With HISS, we obtain for Tc substituting for Si in β-trisilicon tetranitride (μ_tot(q = +1) = 2 μB, μ_tot(q = 0) = 1 μB) a ΔQ (+1/0) of 1.04 amu^½ Å and a peak atomic displacement for the +1/0 charge-state pair of 0.08 Å. Calculations on an interstitial Fe atom in sapphire (aluminum(III) oxide) (total spin moment of 2 μB in the +2 charge state and 3 μB in the +1 charge state, with a metastable structure in the +2 charge state) with HSE06 (remark: a lower electronic state was found) yield a ΔQ (+2/+1) of 1.31 amu^½ Å and a peak atomic displacement for the +2/+1 charge-state pair of 0.14 Å. With HSE06, we obtain for Zn substituting for Si in 3C-carborundum (μ_tot(q = -1) = 1 μB, μ_tot(q = -2) = 0 μB) a ΔQ (-1/-2) of 1.02 amu^½ Å and a peak atomic displacement for the -1/-2 charge-state pair of 0.09 Å. Calculations on a pair made of substitutional Ga and substitutional Au in elemental silicon-I (μ_tot(q = 0) = 2 μB, μ_tot(q = -1) = 1 μB) with HISS (remark: the spin is unsure) yield a ΔQ (0/-1) of 2.40 amu^½ Å and a peak atomic displacement for the 0/-1 charge-state pair of 0.12 Å.